Simulation summary

At the DFT-PBEsol level, tetragonal ordered NaCdAs₀.₅P₀.₅ (P4̄m2) shows a Debye temperature ΘD from the average sound velocity of 284.9 K.
At the DFT-HSE06 level, the (100) surface of tetragonal Fe₃Al₄ (I4/mmm) (d_slab = 4.5 Å) (remark: doubtful: the cells may be in different spin or electronic states, so their differences needn't come from the stated change) shows a density of states within about 0.2 eV of the Fermi energy of 0.307 states/eV per atom, a spin polarisation near the Fermi level of -15.05 % and a largest local magnetic moment (spin contribution) of 3.094 μB.
According to DFT-HSE06, RbNaCdO2 (C2/c) has a heat of formation of -1.14 eV per atom.
According to HSE03, the (110) surface of cubic SrMgLaIn (F4̄3m) (d_slab = 8.4 Å) has a calculated band gap Eg of 0.00 eV.
According to DFT-r2SCAN, the (112̄0) surface of hexagonal ordered Ba₀.₇₅Ca₀.₂₅ (P6̄m2) (d_slab = 4.2 Å) (remark: doubtful: a label or description may not fit the structure that was computed) has a workfunction of 2.31 eV.
According to optB86b-vdW, trigonal MoSiGe (P3₂12) has a heat of formation of -0.25 eV per atom.
At the DFT-r2SCAN level, C substituting for B in Ba2Pd6BAs (R-3m) (1 in 4) shows a density of states within about 0.4 eV of the Fermi energy of 0.477 states/eV per atom.
According to DFT-PBEsol, the (112̄0) surface of rhombohedral Cu₃Al₄ (R3m) (d_slab = 6.8 Å) has a workfunction of 4.29 eV.
According to DFT-HSE06, the (11-20) surface of CsScMnBr6 (P312) (3.4 Å film) has a calculated band gap Eg of 4.04 eV.
At the MACE-MPA-0 (machine-learned potential) level, platinum replacing gold (Pt_{Au}) (site 2 of 3) in orthorhombic YPd₄Au₃ (Pmma) (1-in-12 replacement) shows a substitution energy of 0.02 eV.
At the DFT (LDA) level, neutral antisite arsenic on the antimony sublattice (As_{Sb}) (site 1 of 3) in trigonal ordered In₀.₇₅Al₀.₂₅As₀.₂₅Sb₀.₇₅ (P3m1) (vs. pure elements, 32 atoms/cell) (remark: doubtful: it includes the strain energy of another functional's geometry) shows a formation enthalpy of -0.10 eV.
At the r2SCAN+rVV10 level, the (001) surface of orthorhombic V₁₁Co (Immm) (d_slab = 18.4 Å) shows a density of states within about 0.2 eV of the Fermi energy of 1.205 states/eV per atom.
According to PET-OMat-S (machine-learned potential), monoclinic K₄LiCuAsSb (Cm) has a heat of formation of -0.41 eV per atom.
According to DFT-PBEsol, the (101) surface of tetragonal NbRu₃Ge₂ (P4/mmm) (d_slab = 8.6 Å) has a density of states within about 0.2 eV of the Fermi energy of 0.664 states/eV per atom.
At the HSE12 level, Hg substituting for Zn in CaCu8Zn4 (C2/m) (1 in 8) shows a density of states within about 0.4 eV of the Fermi energy of 0.269 states/eV per atom.
According to r2SCAN+D3(BJ), monoclinic Te₄BiAs₃Cl₄ (Cm) has an atomic volume of 28.5 Å^3/atom.
According to HSEsol, a neutral Pt-on-Cu antisite (site 1 of 2) in PtCu6Zn (P4/mmm) (32-atom cell) has a density of states within about 0.4 eV of the Fermi energy of 0.217 states/eV per atom.
At the DFT-PBEsol level, triclinic RuPt₅Ag₄Cu₄ (P1) shows a density ρ of 14.53 g/cc, an average nearest-neighbor distance of 2.648 Å, an a-axis lattice constant of 4.718 Å, a lattice parameter b of 5.486 Å, a c lattice constant of 8.613 Å and an average bond length from Pt to its 12 closest atoms of 2.718 Å.
According to DFT (LDA), an ultrathin sheet of tetragonal Hf₂NbTe₂ (I4/mmm) (3-layer) (remark: doubtful) has a density of states within about 0.2 eV of the Fermi energy of 0.520 states/eV per atom.
According to HSEsol, tetragonal BaIr₂As₂ (I4/mmm) has a calculated band gap Eg of 0.00 eV.
According to DFT-r2SCAN, tin replacing gallium (Sn_{Ga}) (site 5 of 6) in rhombohedral ordered In₀.₂₅Ga₀.₇₅P₀.₈₇₅As₀.₁₂₅ (R3m) (1-in-18 replacement) has a substitution energy of 1.86 eV.
According to SOGGA, tetragonal PtNi₃ (I4/mmm) has a net magnetic moment μ of 0.62 μB/atom. In experiments on Ni0.75Pt0.25 (alloy), the saturation moment per atom is 0.44 μB.
According to DFT-HSE06, monoclinic ordered Mg₀.₂₅Zn₀.₇₅HfN₂ (C2) has a density ρ of 7.980 g/cc, an average nearest-neighbor distance of 2.054 Å, an a-axis lattice constant of 6.703 Å, a lattice parameter b of 9.690 Å, a c lattice constant of 6.705 Å and a cell angle beta (conventional cell) of 90.03 degrees.
At the r2SCAN+rVV10 level, a neutral Au vacancy (next to 1 In and 8 Mg) in Mg3Au2In (Pmc21) (24-atom cell, from the pure elements) shows a formation enthalpy of 1.75 eV.